DFT results

A surface Mo atom (bonded to O and 10 Mo, and to O of the adsorbate; 1.2 Å below the adsorbate-free surface's top heavy atom; one of 2 alike) beside reacted N2O (split into N2 (on Mo) and O (on Mo)) on Mo(110), with half a layer of O in threefold hollows (2×1) (coverage 0.89 per nm²) was studied in r²SCAN+rVV10 (remark: other products may be lower), where its bond length Mo-O equals 2.05 Å, its shortest bond length Mo-Mo equals 2.62 Å, its longest bond length Mo-Mo equals 3.16 Å and its bond length Mo-O (to the adsorbate) equals 2.00 Å.